Simulation summary

Task: estimate the r2SCAN result for In10Ag2Ba (Fmmm, No. 69).
Answer: N_5d(E_F) of Ba in states/(eV·Ba atom) 0.34, N_4d(E_F) of Ag in states/(eV·Ag atom) 0.043, N_5s(E_F) of In in states/(eV·In atom) 0.11 and N_5p(E_F) of In in states/(eV·In atom) 0.31

Q: What does r2SCAN give for AlPd5Mg2 (Pbam, No. 55)?
A: The ε″ (interband, 0.5 eV) is 35, the ε″ (interband, 0.75 eV) is 31, the ε″ (interband, 1 eV) is 43, the ε″ (interband, 1.25 eV) is 45, the ε″ (interband, 1.5 eV) is 38 and the ε″ (interband, 2 eV) is 17.

Q: What does r2SCAN give for Ag3ZrHf (P4/nmm, No. 129)?
A: The shortest Ag–Ag distance is 2.85 Å, the first-neighbor distance r(Hf–Ag) is 2.93 Å and the first-neighbor distance r(Zr–Ag) is 2.93 Å.

Task: estimate the r2SCAN+rVV10 result for TiCa2Na4As4 (Cc, No. 9).
Answer: average volume of sodium atoms by Bader partitioning 10.8 Å^3, average volume of calcium atoms by Bader partitioning 15.2 Å^3, average volume of titanium atoms by Bader partitioning 11.5 Å^3 and average volume of arsenic atoms by Bader partitioning 47.6 Å^3

Task: estimate the r2SCAN result for Pd3RhCa4 (P4/mmm, No. 123).
Answer: ε″ (interband, 0.5 eV) 91, ε″ (interband, 0.75 eV) 43, ε″ (interband, 1 eV) 37, ε″ (interband, 1.25 eV) 25, ε″ (interband, 1.5 eV) 16 and ε″ (interband, 2 eV) 8.2

Q: What does r2SCAN give for ZrMoN2 (Pnma)?
A: The N_4d(E_F) of Zr in states/(eV·Zr atom) is 0.27, the N_4d(E_F) of Mo in states/(eV·Mo atom) is 0.60 and the N_2p(E_F) of N in states/(eV·N atom) is 0.11.

Task: estimate the r2SCAN result for Ac4O2S3F2 (P-3m1).
Answer: ΔE_f -3.46 eV per atom

Q: What does r2SCAN give for NaLaSe2O8 (P-1, No. 2)?
A: The ΔE_f is -1.69 eV per atom.